{"formula": "ZrCrN2", "sg": "P4/mmm", "xc": "SevenNet-l3i5 (machine-learned potential)", "volume per atom [Å³/atom]": 10.9}
{"formula": "TiMoHf2O8", "sg": "No. 115", "xc": "DFT (PBEsol)", "electronic DOS in a window of about ±0.4 eV centered on the Fermi energy [states/eV per atom]": 0.213, "near-EF spin polarization [%]": 47.94}
{"formula": "GeSb2S4", "sg": "No. 119", "xc": "DFT (PBE)", "volume per atom [Å³/atom]": 23.5}
{"formula": "RuTaN2", "sg": "No. 174", "case": "P = 3 GPa", "xc": "DFT (PBE)", "volumetric strain [%]": -1.000}
{"formula": "MoGeSi", "sg": "No. 107", "xc": "DFT (PBE)", "volume per atom [Å³/atom]": 14.5}
{"formula": "Ni2PtCo2", "sg": "No. 160", "case": "biaxial ε∥ = -1.2%, (0001) plane", "xc": "DFT (PBEsol)", "net magnetization [Bohr magnetons per atom]": 0.98}
{"formula": "Ir2Sr3O7", "sg": "No. 12", "xc": "MACE-MPA-0 (machine-learned potential)", "remark": "doubtful", "ΔHf [eV/atom]": -1.90}
{"formula": "L12 AlZr3", "xc": "DFT (PBEsol)", "ΔHf [eV/atom]": -0.32}
{"formula": "antiperovskite Ti3InC", "sg": "Pm-3m", "xc": "r2SCAN meta-GGA", "electronic DOS in a window of about ±0.2 eV centered on the Fermi energy [states/eV per atom]": 0.611}
{"formula": "ordered Cd0.5Zn0.5O", "sg": "No. 8", "xc": "DFT (PBEsol)", "volume per atom [Å³/atom]": 13.7}
{"formula": "InB2AlP4", "sg": "Amm2", "case": "+2% uniaxial strain along [001], other dimensions held", "xc": "DFT (PBEsol)", "remark": "doubtful: the gap is so narrow that the bands may be inverted", "CBM effective mass [mₑ]": 0.49}
{"formula": "MoSiC2", "sg": "No. 156", "xc": "PET-OMAD-S (machine-learned potential)", "volume per atom [Å³/atom]": 11.4}